RPBE ΔSCF on r2SCAN+rVV10 geometries predicts that a C atom (bonded to 3 H and S) of intact adsorbed MeSO3H on clean W(110) surface (surface concentration Γ = 0.88 nm⁻²) (remark: not checked against measurements; at best metastable, as a reacted form is lower) has a core-level C 1s binding-energy shift (relative to C bonded to 3 H and S in gaseous MeSO3H, after adding the adsorbate-free surface's work function) of -1.49 eV.

PBEsol ΔSCF on r2SCAN+rVV10 geometries gives a C atom (bonded to H, O and 2 C; one of 4 alike) of intact adsorbed Ti(OiPr)4 on clean Ru(0001) surface (surface concentration Γ = 0.63 nm⁻²) (remark: not checked against measurements) a core-level C 1s binding-energy shift (relative to C bonded to H, O and 2 C in gaseous Ti(OiPr)4, after adding the adsorbate-free surface's work function) of -0.50 eV.

HSE06 ΔSCF on r2SCAN+rVV10 geometries gives a C atom (bonded to 3 H and Si; one of 2 alike) of intact adsorbed SiMe2(NMe2)2 on bare β-Si3N4(0001) (coverage 0.67 per nm²) (remark: not checked against measurements; the surface is metastable, as it has a lower form; at best metastable, as a reacted form is lower) a C 1s photoemission peak shift on the binding-energy scale, taking C coordinated to 3 H and one Si in vapor-phase SiMe2(NMe2)2 as zero of 0.74 eV.

HSE06 ΔSCF on r2SCAN+rVV10 geometries gives a C atom (in C2H6In; bonded to 3 H and In; one of 2 alike) of the adsorbed product of the step O-H* + InMe3 → O-InMe2* + CH4 on hydroxylated α-quartz SiO2(10-10) with 7.6 vicinal silanol groups per nm² (surface concentration Γ = 0.76 nm⁻²) (remark: not checked against measurements; the product may have lower forms) a C 1s core-level shift relative to C bonded to 3 H and In in gas-phase InMe3 of 0.03 eV.

HSE06 ΔSCF on r2SCAN+rVV10 geometries gives a C atom (in C8H13Pt; bonded to H, 2 C and Pt) of reacted Pt(MeCp)Me3 (split into C8H13Pt (on Ge and Si) and CH3 (on Si)) on adsorbate-free (100) surface of Si0.5Ge0.5 with p(2×2)-ordered tilted dimers (surface concentration Γ = 0.82 nm⁻²) (remark: not checked against measurements; one random arrangement of the alloy; other products may be lower; less sure, as electrons probably drifted into a level that the hole pulls down) a core-level C 1s binding-energy shift (relative to C bonded to H, 2 C and Pt in gaseous Pt(MeCp)Me3, C-C 1.43 Å, C-Pt 2.33 Å) of -0.73 eV.

PBEsol ΔSCF on r2SCAN+rVV10 geometries predicts that a C atom (in C12H30N4W; bonded to 3 H and N; C-N 1.48 Å) of reacted W(NtBu)2(NMe2)2 (turned into C12H31N4OW (with OH from the slab, on Hf and O)) on hydroxylated m-HfO2(-111) slab with 2.3 singly coordinated and 2.3 bridge-bonded OH groups per nm² of surface (surface concentration Γ = 0.57 nm⁻²) (remark: not checked against measurements; other products may be lower) has a core-level C 1s binding-energy shift relative to C bonded to 3 H and N in gaseous W(NtBu)2(NMe2)2 of -1.27 eV.

PBEsol ΔSCF on r2SCAN+rVV10 geometries predicts that a C atom (bonded to H, O and 2 C) of intact adsorbed AlMe2(OiPr) on bare anatase TiO2(101) (coverage 0.86 per nm²) (remark: not checked against measurements) has a C 1s XPS chemical shift vs. C bonded to H, O and 2 C in gaseous dimethylaluminium isopropoxide of -0.39 eV.

r2SCAN ΔSCF predicts that Sc on Si's site next to interstitial O in 4H-SiC in P63mc (4H polytype, charge -1, on the Si site with 4 C at 1.88 to 1.89 Å and the C site with 4 Si at 1.89 Å, atom: C with 1 O at 1.41 Å, 2 Si at 1.79 Å and 1 Sc at 2.16 Å, 1.4 Å from the defect) (remark: such values missed their lab check) has a C 1s binding energy shift with respect to the corresponding site in the pristine bulk of -0.21 eV, a C 1s core-level shift with respect to the site-averaged pristine bulk value of -0.19 eV, an initial-state contribution to the C 1s core-level shift relative to the same site in the perfect crystal of -0.33 eV and a ΔE_B(C 1s) due to final-state effects (vs. the same site in the pristine host) of 0.12 eV.

r2SCAN ΔSCF on r2SCAN+rVV10 geometries gives a C atom (bonded to 3 H and N; one of 8 alike) of intact adsorbed Zr(NMe2)4 on clean (110) surface of RuAl (surface concentration Γ = 1.00 nm⁻²) (remark: not checked against measurements) a core-level C 1s binding-energy shift (relative to C bonded to 3 H and N in gaseous Zr(NMe2)4, a mean over 8 such atoms, after adding the adsorbate-free surface's work function) of -0.68 eV, an initial-state part of the C 1s shift (relative to C bonded to 3 H and N in gaseous Zr(NMe2)4, a mean over 8 such atoms, after adding the adsorbate-free surface's work function) of 1.52 eV and a final-state (screening) part of the C 1s shift (relative to C bonded to 3 H and N in gaseous Zr(NMe2)4, a mean over 8 such atoms, after adding the adsorbate-free surface's work function) of -2.20 eV.

RPBE ΔSCF on r2SCAN+rVV10 geometries gives a C atom (in C12H9Co2O6; bonded to 4 C) of reacted dicobalt hexacarbonyl tert-butylacetylene (split into C12H9Co2O6 (on Pt) and H (on Pt)) on clean Pt(111) surface (surface concentration Γ = 0.94 nm⁻²) (remark: not checked against measurements; other products may be lower) a core-level C 1s binding-energy shift (relative to C bonded to 4 C in gaseous CCTBA, after adding the adsorbate-free surface's work function) of -1.20 eV.

PBEsol ΔSCF on HSE06 geometries gives an added C atom (bonded to 4 C at 1.66 to 1.73 Å; 2.0 Å into the 4H-SiC from the interface) at C on Si's site (charge 0; 2.0 Å into the 4H-SiC from the interface) in a stack of SiO2-covered 4H-SiC(1-100) (remark: atoms' shifts narrowly missed their lab check; one small model of the interface) a ΔE_B(C 1s) relative to the mean E_B inside the 4H-SiC without the defect of 3.49 eV, a C 1s ΔBE (initial-state part, ref. mean BE inside 4H-SiC without the defect) of 3.56 eV and a final-state contribution to the C 1s core-level shift relative to the mean line inside defect-free 4H-SiC of -0.07 eV.

r2SCAN ΔSCF on r2SCAN+rVV10 geometries predicts that a C atom (bonded to H and 2 C, and to Cu of the surface; one of 3 alike) of intact adsorbed pyridine on clean Cu(100) surface (surface concentration Γ = 0.99 nm⁻²) (remark: not checked against measurements) has a core-level C 1s binding-energy shift (relative to C bonded to H and 2 C in gaseous pyridine, a mean over 3 such atoms, after adding the adsorbate-free surface's work function) of -1.92 eV, an initial-state part of the C 1s shift (relative to C bonded to H and 2 C in gaseous pyridine, a mean over 3 such atoms, after adding the adsorbate-free surface's work function) of 1.51 eV and a final-state (screening) part of the C 1s shift (relative to C bonded to H and 2 C in gaseous pyridine, a mean over 3 such atoms, after adding the adsorbate-free surface's work function) of -3.43 eV.

HSE06 ΔSCF on r2SCAN+rVV10 geometries gives a C atom (in C2H6In; bonded to 3 H and In; C-In 2.17 Å) of reacted InMe3 (split into C2H6In (on In and P) and CH3 (on P)) on bare InP(110) (coverage 0.68 per nm²) (remark: not checked against measurements; other products may be lower) a C 1s core-level shift relative to C bonded to 3 H and In in gas-phase InMe3 of -1.43 eV.

PBEsol ΔSCF on r2SCAN+rVV10 geometries predicts that a C atom (in C6H6N; bonded to H and 2 C, and to Y of the surface; one of 2 alike) of the adsorbed product of the step OH* + aniline → NHPh* + H2O on (111) facet of Y2O3 in the bixbyite structure, hydroxylated to 3.1 bridging OH per nm² (surface concentration Γ = 0.52 nm⁻²) (remark: not checked against measurements; the product may have lower forms) has a core-level C 1s binding-energy shift (relative to C bonded to H and 2 C in gaseous aniline, C-C 1.39 to 1.40 Å) of -1.57 eV.

HSE06 ΔSCF on r2SCAN+rVV10 geometries predicts that a C atom (bonded to 3 H and O; C-O 1.44 Å) of intact adsorbed SiPh(OMe)3 on amorphous Al2O3 with 7.2 OH groups/nm² (surface concentration Γ = 0.45 nm⁻²) (remark: not checked against measurements; one small patch, and a learned potential made the glass; the surface is metastable, as it has a lower form) has a core-level C 1s binding-energy shift (relative to C bonded to 3 H and O in gaseous SiPh(OMe)3, 1.42 Å from its heavy neighbour) of -0.17 eV.

RPBE ΔSCF on r2SCAN+rVV10 geometries predicts that a C atom (bonded to 2 C and 2 Co) of intact adsorbed dicobalt hexacarbonyl tert-butylacetylene on clean (100) facet of the cubic polymorph of TaN (distorted structure) (surface concentration Γ = 0.65 nm⁻²) (remark: not checked against measurements; the thin slab distorts; the surface is metastable, as it has a lower form; a lower magnetic state wasn't used; partly dissociated, with a bond stretched by over 18%; the slab is probably too thin, so it may be 0.4 eV off) has a core-level C 1s binding-energy shift (relative to C bonded to 2 C and 2 Co in gaseous CCTBA, after adding the adsorbate-free surface's work function) of -3.38 eV.

PBEsol ΔSCF on r2SCAN+rVV10 geometries gives a C atom (in C9H17N2Zr; bonded to 3 H and N; one of 4 alike) of the adsorbed product of the step ZrCp(NMe2)3 → Zr(C5H5)(NMe2)2* + NMe2* on clean (100) surface of TiN (surface concentration Γ = 0.86 nm⁻²) (remark: not checked against measurements; the program warned about the relaxation's electronic state; the product may have lower forms; the hole is probably overscreened in this small cell) a C 1s BE shift (adsorbate-free surface WF added, ref. C bonded to 3 H and N in ZrCp(NMe2)3 gas) of -1.62 eV.

PBEsol ΔSCF on r2SCAN+rVV10 geometries gives a C atom (in C4H10AlO; bonded to 3 H and Al) of the adsorbed product of the step O-H* + AlMe2(OiPr) → O-AlMe(OiPr)* + CH4 on β-phase Ga2O3 (010) facet with a hydroxyl layer of 5.8 terminally bound and 5.8 bridge-bonded OH per nm² (surface concentration Γ = 0.73 nm⁻²) (remark: not checked against measurements; the product may have lower forms) a C 1s binding energy shift relative to C bonded to 3 H and Al in gas-phase AlMe2(OiPr) of -1.27 eV.

r2SCAN ΔSCF on r2SCAN+rVV10 geometries predicts that a C atom (bonded to 3 H and O) of intact adsorbed MeOH on hydroxylated hexagonal La2O3(0001), with 10.0 OH per nm² (coverage 0.83 per nm²) (remark: not checked against measurements; one of several forms of this termination; the surface is metastable, as it has a lower form; a bond of the surface opens; a little less sure, as it converged slowly) has a C 1s XPS chemical shift from C bound to 3 H and one O in gaseous methanol of -2.01 eV and a final-state (screening) part of the C 1s shift (relative to C bonded to 3 H and O in gaseous MeOH) of -1.55 eV.

r2SCAN ΔSCF on r2SCAN+rVV10 geometries predicts that a C atom (in CH2O; bonded to 2 H and O, and to Si of the surface) of reacted HCHO (inserted into a surface Si-Si bond) on Si(100)-(2×1), with one Cl on each dimer atom (coverage 0.85 per nm²) (remark: not checked against measurements; other products may be lower) has a C 1s core-level shift (CLS) referenced to C coordinated by 2 H and O in gas-phase HCHO of -3.71 eV, an initial-state part of the C 1s binding-energy shift relative to C bonded to 2 H and O in gas-phase HCHO of -0.36 eV and a C 1s core-level shift, final-state (screening) term, referenced to C bound to 2 H and O in gaseous HCHO of -3.35 eV.

r2SCAN ΔSCF on r2SCAN+rVV10 geometries predicts that a C atom (in CH3; bonded to 3 H, and to In of the surface) of the adsorbed product of the step AlMe3 → AlMe2* + Me* on bare InAs(110) (coverage 0.64 per nm²) (remark: not checked against measurements; the product may have lower forms) has a C 1s core-level shift (CLS) referenced to C coordinated by 3 H and Al in the free AlMe3 molecule of -1.75 eV, a C 1s BE shift (initial-state only, vs. C bound to 3 H and Al in Me3Al gas) of 0.66 eV and a final-state (screening) contribution to the C 1s core-level shift relative to C bonded to 3 H and Al in gaseous AlMe3 of -2.41 eV.

r2SCAN ΔSCF on r2SCAN+rVV10 geometries predicts that a C atom (bonded to 2 O and C, and to O of the surface) of intact adsorbed acetic acid on bare bixbyite In2O3(111) (coverage 0.56 per nm²) (remark: not checked against measurements; at best metastable, as a reacted form is lower) has a C 1s XPS chemical shift referenced to the C atom bonded to C and 2 O in the free AcOH molecule of -2.04 eV, an initial-state C 1s binding energy shift with respect to C bound to 2 O and another C in gaseous AcOH of 0.09 eV and a C 1s BE shift due to final-state effects (ref. C bound to 2 O and C in AcOH vapour) of -2.13 eV.

r2SCAN ΔSCF on r2SCAN+rVV10 geometries gives a C atom (bonded to 3 H and O; one of 4 alike) of intact adsorbed Hf(OMe)4 on (-111)-oriented monoclinic ZrO2 after surface hydroxylation (4.5 × 10¹⁴ OH/cm² in bridging sites) (surface concentration Γ = 0.75 nm⁻²) (remark: not checked against measurements; a bond of the surface opens) a C 1s BE shift referenced to C with 3 H and one O as bonded neighbours in Hf(OMe)4 vapour of -0.70 eV, an initial-state part of the C 1s shift (relative to C bonded to 3 H and O in gaseous Hf(OMe)4) of 0.21 eV and a final-state (screening) part of the C 1s shift (relative to C bonded to 3 H and O in gaseous Hf(OMe)4) of -0.91 eV.

r2SCAN ΔSCF on r2SCAN+rVV10 geometries predicts that a C atom (bonded to 2 H and C, and to 3 Mo of the surface; one of 2 alike) of intact adsorbed (2,4-dimethylpentadienyl)(ethylcyclopentadienyl)ruthenium on clean Mo(110) surface (surface concentration Γ = 0.89 nm⁻²) (remark: not checked against measurements; partly dissociated, with a bond stretched by over 18%) has a core-level C 1s binding-energy shift (relative to C bonded to 2 H, C and Ru in gaseous Ru(EtCp)(dmpd), after adding the adsorbate-free surface's work function) of -0.06 eV, an initial-state part of the C 1s shift (relative to C bonded to 2 H, C and Ru in gaseous Ru(EtCp)(dmpd), after adding the adsorbate-free surface's work function) of 2.29 eV and a final-state (screening) part of the C 1s shift (relative to C bonded to 2 H, C and Ru in gaseous Ru(EtCp)(dmpd), after adding the adsorbate-free surface's work function) of -2.35 eV.

PBEsol ΔSCF on r2SCAN+rVV10 geometries gives a C atom (bonded to 2 H, C and S) of intact adsorbed EtSH on amorphous Ta2O5 with 4.7 OH groups/nm² (surface concentration Γ = 0.79 nm⁻²) (remark: not checked against measurements; one small patch, and a learned potential made the glass; the surface is metastable, as it has a lower form) a carbon 1s core-level binding energy shift relative to C with 2 H, C and S neighbours in gaseous EtSH of -1.14 eV.

HSE06 ΔSCF on r2SCAN+rVV10 geometries gives a C atom (bonded to 3 H and S) of intact adsorbed MeSH on bare Ge(100), with buckled dimers (p(2×2)) (coverage 0.78 per nm²) (remark: not checked against measurements; less sure, as electrons probably drifted into a level that the hole pulls down) a core-level C 1s binding-energy shift (relative to C bonded to 3 H and S in gaseous MeSH) of -1.04 eV.

RPBE ΔSCF on r2SCAN+rVV10 geometries gives a C atom (bonded to O and Co; one of 2 alike) of intact adsorbed Co(CO)3(NO) on Ir(111), with a quarter layer of O in fcc hollows (2×2) (coverage 0.98 per nm²) (remark: not checked against measurements; partly dissociated, with a bond stretched by over 18%; at best metastable, as a reacted form is lower) a C 1s BE shift (adsorbate-free surface WF added, ref. C bound to O and Co in Co(CO)3(NO) gas) of -2.17 eV.

RPBE ΔSCF on r2SCAN+rVV10 geometries predicts that a C atom (in C5H12AlO; bonded to 2 H and Al, and to 3 Ta of the surface) of reacted AlMe2(OiPr) (split into C5H12AlO (on Ta) and H (on Ta)) on clean Ta(110) surface (surface concentration Γ = 0.81 nm⁻²) (remark: not checked against measurements; other products may be lower) has a C 1s core-level shift vs. C bonded to 3 H and Al in gaseous AlMe2(OiPr) (adsorbate-free surface work function added) of -1.48 eV.

HSE06 ΔSCF on r2SCAN+rVV10 geometries predicts that a C atom (bonded to H and 2 C, and to Cu of the surface) of intact adsorbed hexafluoroacetylacetone (enol) on clean (111) surface of Cu2O (surface concentration Γ = 0.81 nm⁻²) (remark: not checked against measurements; another termination may be more stable; the surface is metastable, as it has a lower form; includes a rearrangement of the slab; at best metastable, as a reacted form is lower) has a C 1s binding energy shift vs. C bound to H and 2 C in gaseous hexafluoroacetylacetone of -2.18 eV.

HSE06 ΔSCF on r2SCAN+rVV10 geometries gives a C atom (in C4H10Al; bonded to 3 H and C; C-C 1.54 Å) of reacted AlEt3 (split into C4H10Al (on Al and N) and C2H5 (on Al)) on clean (10-10) surface of AlN (surface concentration Γ = 1.08 nm⁻²) (remark: not checked against measurements; other products may be lower) an E_B(C 1s) − E_B(C 1s of C bonded to 3 H and C in gaseous AlEt3) of 0.01 eV.

r2SCAN ΔSCF on r2SCAN+rVV10 geometries predicts that a C atom (in C2H6N; bonded to 3 H and N; one of 2 alike) of the adsorbed product of the step SiH(NMe2)3 → SiH(NMe2)2* + NMe2* on bare (10-10) facet of hexagonal wurtzite ZnO (surface concentration Γ = 0.75 nm⁻²) (remark: not checked against measurements; the product may have lower forms) has a C 1s BE shift relative to C coordinated to 3 H and one N in tris(dimethylamino)silane (TDMAS) vapor of -1.00 eV, an initial-state component of the C 1s chemical shift with respect to C with one N and 3 H neighbours in tris(dimethylamino)silane vapour of 0.25 eV and a final-state (screening) part of the C 1s shift relative to C bonded to 3 H and N in gaseous SiH(NMe2)3 of -1.25 eV.

HSE06 ΔSCF on r2SCAN+rVV10 geometries gives a C atom (in C4H12HfN2; bonded to 3 H and N; one of 4 alike) of the adsorbed product of the step Hf(NMe2)3* → Hf(NMe2)2* + NMe2* (earlier: Hf(NMe2)4 dissociates at its bond to NMe2) on clean amorphous InGaZnO4 (surface concentration Γ = 0.86 nm⁻²) (remark: not checked against measurements; one small patch, and a learned potential made the glass; the product may have lower forms) a C 1s core-level shift (CLS) vs. C bonded to 3 H and N in gas-phase TDMAH, averaged over 8 such atoms of 0.21 eV.